DFT results

| Formula | System | Theory | Wiberg bond order (WBO) of the silicon–nitrogen bond to the leaving group | IAO atomic charge at the Si centre [e] | Intrinsic atomic orbital (IAO) charge of the departing nitrogen [e] | new-bond Si–F Wiberg index |
|---|---|---|---|---|---|---|
| third intermediate in the aqueous cleavage of the Si-N bond of Si(OH)3-NH2 (a cluster model of silicon nitride) by F⁻ | 4 further explicit waters, etchant at 1 mol/L, associative path; at this point: adduct | ωB97M-V/SMD//B3LYP-D4 | 0.38 | 1.86 | -0.76 | 0.49 |